Calculated properties

compound  symmetry  method  near-Fermi-level density of states (DOS, window half-width ≈ 0.4 eV) [states/eV per atom]
RuIrNi2Si8  P4/mmm  mBEEF  0.275